We ran SevenNet-0 (machine-learned potential) on Bi1 Li2 O6 Ta1 in R3 and found that its lowest optical phonon at the zone centre (negative if imaginary) is 129.8 cm⁻¹.